Task: estimate the PBE result for Bi₂ZnB₂O₇ in Pba2.
Answer: electronic permittivity 4.60